* gas-phase ion-pair formation e⁻ + C2H3F → CHF=CH⁺ (rearranged) + H⁻ + e⁻, parent molecule: fluoroethylene: ωB97M-V//ωB97X-D3(BJ) (remark: not checked against measurements) thermodynamic threshold energy at 0 K 12.67 eV
* the gas-phase dissociative electron attachment e⁻ + Ir(OAc)2 → Ir(OAc)⁻ (rearranged) + OAc: PBE0-D3(BJ)//ωB97X-D3(BJ) (remark: not checked against measurements; a ground state's spin is unsure) thermodynamic threshold energy at 0 K 3.13 eV
* dissociative attachment process e + Al(SiCl3)Cl2 → Cl⁻ + Al(SiCl3)Cl in the gas phase: B2GP-PLYP-D3(BJ)//ωB97X-D3(BJ) (remark: not checked against measurements) thermodynamic threshold energy at 0 K 1.36 eV
* process TaCl(OH)(g) + e⁻ → Ta(OH)(g) + Cl⁺(g) + 2e⁻: CCSD(T)//ωB97X-D3(BJ) (remark: not checked against measurements; a ground state's spin is unsure; spin-contaminated) thermodynamic threshold energy at 0 K 17.95 eV
* electron-attachment-induced fragmentation of vapor-phase TaO2I into TaO2⁻ and neutral I: PBE0-D3(BJ)//ωB97X-D3(BJ) (remark: not checked against measurements) thermodynamic threshold energy at 0 K 1.11 eV
* dissociative electron ionisation of isolated Al(CF3)Cl2 (products: AlCl2, CF3⁺, 2 e⁻): CCSD(T)//ωB97X-D3(BJ) (remark: not checked against measurements) thermodynamic threshold energy at 0 K 12.34 eV
* the gas-phase dissociative ionization e⁻ + SiMe2(nBu) → SiMe(nBu) + CH3⁺ + 2 e⁻: CCSD(T)//ωB97X-D3(BJ) (remark: not checked against measurements) thermodynamic threshold energy at 0 K 12.49 eV
* electron-attachment-induced fragmentation of vapor-phase CoCl2(OH) into CoCl(OH)⁻ and neutral Cl: ωB97M-V//ωB97X-D3(BJ) (remark: not checked against measurements) thermodynamic threshold energy at 0 K -0.03 eV
* ion-pair production in the gas phase (e + MoF2Cl → MoFCl⁺ + F⁻ + e): ωB97M-V//ωB97X-D3(BJ) (remark: not checked against measurements) thermodynamic threshold energy at 0 K 10.75 eV
* electron-attachment-induced fragmentation of vapor-phase NiCl2(PH3) into NiCl(PH3)⁻ and neutral Cl: PBE0-D3(BJ)//ωB97X-D3(BJ) (remark: not checked against measurements; the double hybrid and the other functionals disagree) thermodynamic threshold energy at 0 K 1.96 eV
* ion-pair production in the gas phase (e + MoClBr4 → MoClBr3⁺ + Br⁻ + e): B2GP-PLYP-D3(BJ)//ωB97X-D3(BJ) (remark: not checked against measurements) thermodynamic threshold energy at 0 K 6.50 eV
* gas-phase dissociative ionization e⁻ + SbHMe2 → SbMe2 + H⁺ + 2 e⁻: ωB97M-V//ωB97X-D3(BJ) (remark: not checked against measurements) thermodynamic threshold energy at 0 K 16.24 eV
* gas-phase electron-impact dissociative ionization e + CoF(CO)3 → CoF(CO)2⁺ + CO + 2e: ωB97M-V//ωB97X-D3(BJ) (remark: not checked against measurements; far from the other functionals; a ground state's spin is unsure) thermodynamic threshold energy at 0 K 9.07 eV
* Br-atom loss on electron ionization of gaseous HfClBr (products: HfCl⁺ + Br + 2 e⁻): r²SCAN-D4//ωB97X-D3(BJ) (remark: not checked against measurements) thermodynamic threshold energy at 0 K 11.57 eV
* electron-attachment-induced fragmentation of vapor-phase AlCl(NH2)2 into Al(NH2)2⁻ and neutral Cl: r²SCAN-D4//ωB97X-D3(BJ) (remark: not checked against measurements) thermodynamic threshold energy at 0 K 4.29 eV
* ion-pair production in the gas phase (e + MgClBr → MgCl⁺ + Br⁻ + e): ωB97M-V//ωB97X-D3(BJ) (remark: not checked against measurements) thermodynamic threshold energy at 0 K 8.50 eV